{"compound": "CsGaIn4Pt3 (0001)", "space_group": "P6/mmm, #191", "method": "r²SCAN+rVV10", "E_vac − EF [eV]": 1.81}
{"compound": "Co4Sb3Ti3 (010)", "space_group": "Imm2, #44", "method": "r2SCAN meta-GGA", "E_vac − EF [eV]": 4.32}
{"compound": "CNi8 (001)", "space_group": "C2/m, #12", "method": "DFT (PBEsol)", "E_vac − EF [eV]": 5.41}
{"compound": "Mo2N (101)", "space_group": "I41/amd, #141", "method": "r2SCAN meta-GGA", "E_vac − EF [eV]": 3.87, "measured": "Mo2N (phase not stated): work function 5.33 eV"}
{"compound": "AgRa6S5 (111)", "space_group": "Cmcm, #63", "method": "r²SCAN+rVV10", "E_vac − EF [eV]": 1.79}
{"compound": "CsGa4Pt3 (001)", "space_group": "P4/mmm, #123", "method": "r²SCAN+rVV10", "E_vac − EF [eV]": 1.62}
{"compound": "C40 NbSi2 (10-11)", "space_group": "P6222, #180", "method": "r2SCAN meta-GGA", "E_vac − EF [eV]": 4.68, "measured": "NbSi2 (P6222): work function 4.19 eV (298 K)"}
{"compound": "NiB", "space_group": "Cmcm", "system": "(110) surface, no spin", "method": "RPBE", "E_vac − EF [eV]": 4.62}
{"compound": "Cu6GeIn (111)", "space_group": "P4/mmm, #123", "method": "r2SCAN meta-GGA", "E_vac − EF [eV]": 4.57}
{"compound": "HfSi6Ti2 (021)", "space_group": "Cmcm, #63", "method": "r2SCAN meta-GGA", "E_vac − EF [eV]": 4.66}
{"compound": "Co3SbTe2 (021)", "space_group": "Cmcm, #63", "method": "r2SCAN meta-GGA", "E_vac − EF [eV]": 4.74}
{"compound": "AlHfNi (013)", "space_group": "Imma, #74", "system": "no spin", "method": "r2SCAN meta-GGA", "E_vac − EF [eV]": 4.04}
{"compound": "Hf2NNaS2 (01-13)", "space_group": "P-3m1, #164", "method": "r2SCAN meta-GGA", "E_vac − EF [eV]": 2.50}
{"compound": "CuNiSb2 (11-21)", "space_group": "P-3m1, #164", "system": "no spin", "method": "r2SCAN meta-GGA", "E_vac − EF [eV]": 4.66}
{"compound": "C6Ti5V4 (001)", "space_group": "C2/m, #12", "method": "r2SCAN meta-GGA", "E_vac − EF [eV]": 4.58}
{"compound": "Al3Cu2 (01-11)", "space_group": "P-3m1, #164", "method": "r2SCAN meta-GGA", "E_vac − EF [eV]": 4.23}
{"compound": "AlMnSi (001)", "space_group": "C2/c, #15", "system": "no spin", "method": "r2SCAN meta-GGA", "E_vac − EF [eV]": 4.35}
{"compound": "CaGe3Ni (110)", "space_group": "I4mm, #107", "system": "no spin", "method": "r2SCAN meta-GGA", "E_vac − EF [eV]": 4.04}
{"compound": "TiSi2-type Ge2Ti (001)", "method": "DFT-LDA", "E_vac − EF [eV]": 4.29}
{"compound": "HfN2Sc (01-11)", "space_group": "P-3m1, #164", "method": "r2SCAN meta-GGA", "E_vac − EF [eV]": 3.55}
{"compound": "MoPt2", "space_group": "Immm", "system": "(015) surface", "method": "r2SCAN meta-GGA", "E_vac − EF [eV]": 5.19}
{"compound": "La5SeSn3 (10-12)", "space_group": "P63/mcm, #193", "method": "DFT-LDA", "E_vac − EF [eV]": 2.92}
{"compound": "FeLa2Pd6 (311)", "space_group": "Fm-3m, #225", "method": "r2SCAN meta-GGA", "E_vac − EF [eV]": 3.67}
{"compound": "Heusler Fe2SnTi (111)", "method": "r²SCAN+rVV10", "E_vac − EF [eV]": 4.54}
{"compound": "BaSb3 (201)", "space_group": "C2/m, #12", "method": "r²SCAN+rVV10", "E_vac − EF [eV]": 3.87}
{"compound": "AsHf4N4Te (001)", "space_group": "Pmmm, #47", "method": "r2SCAN meta-GGA", "E_vac − EF [eV]": 5.42}
{"compound": "FeSi", "space_group": "Pnma", "system": "(111) surface", "method": "r2SCAN meta-GGA", "E_vac − EF [eV]": 4.50}
{"compound": "SrZnSi", "space_group": "P63/mmc", "system": "(10-13) surface", "method": "r2SCAN meta-GGA", "E_vac − EF [eV]": 2.90}
{"compound": "Mo2ScTc2Ti2 (01-12)", "space_group": "R-3m, #166", "method": "r2SCAN meta-GGA", "E_vac − EF [eV]": 3.21}
{"compound": "SrPt3Al2", "space_group": "P6/mmm", "system": "(20-21) surface", "method": "r2SCAN meta-GGA", "E_vac − EF [eV]": 3.72}
{"compound": "GeS4Y4 (101)", "space_group": "C2/m, #12", "method": "r2SCAN meta-GGA", "E_vac − EF [eV]": 3.70}
{"compound": "Al2Ge2Tm (01-13)", "space_group": "P-3m1, #164", "method": "r2SCAN meta-GGA", "E_vac − EF [eV]": 4.14}